When Imma SiB3(010) on P4/nmm NdOCl(001) is calculated with r²SCAN+rVV10, the work of separation is 0.363 J/m², the shortest distance across is 2.35 Å and the interface dipole is 0.314 eV.
When a cubic SrHg(100)/tetragonal Sr4As2O(001) stack is calculated with r²SCAN+rVV10 with HSE06 band edges (remark: this method failed a lab check: a barrier's change between two metals on one substrate), the electron barrier is 0.580 eV and the hole barrier is 1.17 eV.
When ZnMoN2 (P63mc) is calculated with r2SCAN, the bulk modulus is 256 GPa.
When In0.4375Al0.5625As0.75P0.25/In0.0625Ga0.9375As0.875P0.125 on In0.4375Al0.5625As0.75P0.25(110) is calculated with HSE06 + spin-orbit coupling, the electron barrier from the first layer into the second is -0.550 eV, the hole barrier from the first layer into the second is -0.432 eV, the calculated first layer's gap is 1.83 eV and the calculated second layer's gap is 0.843 eV.
When tetragonal Ba2Nb5O9(001)/cubic CoAl(110) is calculated with r²SCAN+rVV10, the work of separation is 2.12 J/m², the shortest distance across is 2.34 Å and the contact potential is -2.18 eV.
We ran r²SCAN+rVV10 with HSE06 band edges on P-3m1 CaZn2As2(10-11) on Pmn21 Cu2CdGeS4(010) and found that its valence offset (film less substrate) is 1.41 eV and its conduction offset (film less substrate) is 0.922 eV.
When tetragonal In(001)/orthorhombic VB(010), lattice match 2 is calculated with r²SCAN+rVV10, the work of separation is 3.04 J/m², the shortest distance across is 2.64 Å and the contact potential is 0.130 eV.
When orthorhombic HfSi2(010)/tetragonal HfO2(001) is calculated with r²SCAN+rVV10, the shortest distance across is 2.08 Å and the interface dipole is 0.0158 eV.
We ran r²SCAN+rVV10 on Im-3m Cr(110) on R-3 ZnTiO3(10-14) (remark: this method failed a lab check: work of separation) and found that its work of separation is 2.24 J/m².
We ran r²SCAN+rVV10 with HSE06 band edges on P-3m1 Ag2F(10-10) on P-3m1 CaMg2As2(10-11) (remark: this method failed a lab check: a barrier's change between two metals on one substrate) and found that its electron barrier is 1.57 eV and its hole barrier is 0.269 eV.
When Ta3In (No. 123) is calculated with r²SCAN+rVV10, the work of adhesion to MgO(001) by r2SCAN+rVV10 is 0.84 J/m².
We ran r²SCAN+rVV10 with HSE06 band edges on the cubic ZnTe(110)/SnSe(100) [Pnma] heterointerface and found that its valence offset (film less substrate) is -0.611 eV and its conduction offset (film less substrate) is 0.441 eV.
We ran r²SCAN+rVV10 on cubic PrHg(100)/cubic ZnGa2O4(100) and found that its shortest distance across is 2.24 Å.
When MnNi12Sb3 (No. 123) is calculated with PBEsol, the bulk modulus is 196 GPa.
When the tetragonal Ba4As2O(001)/cubic Y2O3(110) heterointerface is calculated with r²SCAN+rVV10 with HSE06 band edges, the valence offset (film less substrate) is 3.31 eV and the conduction offset (film less substrate) is -1.24 eV.
We ran r²SCAN+rVV10 on orthorhombic PtSi(100)/monoclinic SrBi2O4(100) and found that its shortest distance across is 1.65 Å and its interface dipole is 2.48 eV.